initially bare α-Al2O3(1-102), after adsorbing 4.1 HF per nm², reaction HF(g) → HF(surface, split or whole), 1.22 nm² cell by r2SCAN+rVV10 (remark: not checked against measurements) => mean reaction energy between zero coverage and this coverage -2.31 eV, avg. reaction energy, initial coverage 1.6 nm⁻², final coverage as stated -2.31 eV
Ge(111):Cl (1 ML Cl on the top Ge atoms) after adsorption of 7.2 O per nm², reaction O(g) → O(surface), surface area of 1.25 nm² per cell by RPBE//r2SCAN+rVV10 (remark: r2SCAN+rVV10 missed its lab check on metals; a rebuilt layer, which a real surface needn't reach) => mean reaction energy between zero coverage and this coverage -4.58 eV
initially clean InP(110) after adsorption of 4.1 N atoms per nm², reaction NH3(g) → N(surface) + 3/2 H2(g), surface area of 1.47 nm² per cell by rev-vdW-DF2//r2SCAN+rVV10 (remark: r2SCAN+rVV10 missed its lab check on metals; a rebuilt layer, which a real surface needn't reach) => mean reaction energy between zero coverage and this coverage 0.95 eV
initially bare GaN(10-10), after adsorbing 12.2 F per nm², reaction 1/2 F2(g) → F(surface), 0.99 nm² cell by RPBE//r2SCAN+rVV10 (remark: not checked against measurements; a rebuilt layer, which a real surface needn't reach; this coverage is unstable against its neighbours, or a lower structure was missed) => avg. reaction energy, initial coverage 8.1 nm⁻², final coverage as stated -2.49 eV
Nb(110) + 9.8 H/nm² (adsorbed on the bare surface), reaction H(g) → H(surface), surface area of 0.92 nm² per cell by rev-vdW-DF2//r2SCAN+rVV10 (remark: r2SCAN+rVV10 missed its lab check) => mean reaction energy between zero coverage and this coverage -3.36 eV
Rh(100) + 10.5 S/nm² (adsorbed on the bare surface), reaction 1/2 S2(g) → S(surface), surface area of 1.15 nm² per cell by r2SCAN+rVV10 (remark: this method missed its lab check; a rebuilt layer, which a real surface needn't reach; its electronic state is in doubt; r2SCAN+rVV10's magnetism here may be an artefact) => mean reaction energy between zero coverage and this coverage -2.86 eV, avg. reaction energy, initial coverage 7.0 nm⁻², final coverage as stated -0.99 eV
hexagonal La2O3(0001), initially bare, with 0.8 O per nm² each replaced by 2 F, reaction O(surface) + F2(g) → 2 F(surface) + 1/2 O2(g), surface area of 1.20 nm² per cell by HSE06//r2SCAN+rVV10 (remark: not checked against measurements) => mean reaction energy between zero coverage and this coverage -5.51 eV
α-quartz SiO2(10-10) with 7.6 vicinal silanols per nm², after adsorbing 1.5 HCl per nm², reaction HCl(g) → HCl(surface, split or whole), surface area of 1.31 nm² per cell by rev-vdW-DF2//r2SCAN+rVV10 (remark: not checked against measurements) => mean reaction energy between zero coverage and this coverage -0.37 eV, avg. reaction energy, initial coverage 0.8 nm⁻², final coverage as stated -0.38 eV
HCl-adsorbed GaAs(110) (surface density 6.7 HCl nm⁻², no preadsorbed species), reaction HCl(g) → HCl(surface, split or whole), surface area of 1.35 nm² per cell by RPBE//r2SCAN+rVV10 (remark: r2SCAN+rVV10 missed its lab check on metals; a rebuilt layer, which a real surface needn't reach) => mean reaction energy between zero coverage and this coverage -0.53 eV, avg. reaction energy, initial coverage 4.4 nm⁻², final coverage as stated 0.03 eV
AlN(10-10) with OH singly capping each uppermost Al and H singly capping each uppermost N, 6.5 OH per nm² of which are substituted by Br, reaction OH(surface) + HBr(g) → Br(surface) + H2O(g), surface area of 0.93 nm² per cell by r2SCAN+rVV10 (remark: not checked against measurements; the starting surface has a lower form) => mean reaction energy between zero coverage and this coverage 0.15 eV, avg. reaction energy, initial coverage 4.3 nm⁻², final coverage as stated 0.47 eV
W(100) + 30.0 F/nm² (adsorbed on the bare surface), reaction HF(g) → F(surface) + 1/2 H2(g), surface area of 0.80 nm² per cell by r2SCAN+rVV10 (remark: this method missed its lab check; a rebuilt layer, which a real surface needn't reach; r2SCAN+rVV10's magnetism here may be an artefact) => mean reaction energy between zero coverage and this coverage -1.02 eV
fluorinated anatase TiO2(001), with 4.7 terminal F per nm², after replacing 2.3 O per nm² by 2 F each, reaction O(surface) + 2 HF(g) → 2 F(surface) + H2O(g), 1.28 nm² cell by HSE06//r2SCAN+rVV10 (remark: not checked against measurements; a rebuilt layer, which a real surface needn't reach) => mean reaction energy between zero coverage and this coverage -1.12 eV, avg. reaction energy, initial coverage 1.6 nm⁻², final coverage as stated -1.10 eV
N/Si(100), coverage 10.2 N nm⁻², adsorbed on the clean p(2×2) buckled-dimer reconstruction, reaction N(g) → N(surface), surface area of 1.18 nm² per cell by r2SCAN+rVV10 (remark: this method missed its lab check on metals; a rebuilt layer, which a real surface needn't reach) => mean reaction energy between zero coverage and this coverage -6.36 eV